When the (100) face of ScHfSn (P4/nmm) (thickness t = 6.3 Å) is calculated with HSE06, the DOS within ~0.2 eV of EF is 0.744 states/eV per atom. We ran PBEsol on a (001) film of YCoAl2 (about 14 Å thick, with Ga for the outermost Al) and found that its DOS within ~0.2 eV of EF is 0.660 states/eV per atom. We ran r2SCAN+SOC on Mg3PtAu2 (P4/mmm) and found that its DOS within ~0.2 eV of EF is 0.312 states/eV per atom. When LaScIn (P4/nmm) is calculated with PBEsol, the DOS within ~0.2 eV of EF is 1.700 states/eV per atom. When the (101) face of Ga-III (I4/mmm) (thickness t = 9.5 Å) is calculated with HSE12s (remark: doubtful), the DOS within ~0.2 eV of EF is 0.273 states/eV per atom. When the (10-10) surface of Mg3La3Au2In (P-62m) (6.5 Å film) is calculated with r2SCAN+SOC, the DOS within ~0.2 eV of EF is 0.976 states/eV per atom. When LaZn3Si (I4mm) is calculated with vdW-DF2, the DOS within ~0.2 eV of EF is 0.279 states/eV per atom. We ran PBEsol on the (10-10) face of PtAg5 (P-62m) (thickness t = 17.0 Å) and found that its DOS within ~0.2 eV of EF is 0.301 states/eV per atom.